Simulation summary

## In4Se in P-421c, no. 114
PBEsol results
electronic density of states near the Fermi level (within about 0.2 eV): 0.498 states/eV per atom